{"formula": "Na3LaCe2Se6", "sg": "C2/m", "xc": "r²SCAN+rVV10", "average electron effective mass [mₑ]": 6.90}